r2SCAN+rVV10 gives LiYTeS [R3m, #160] a bulk modulus of 43 GPa.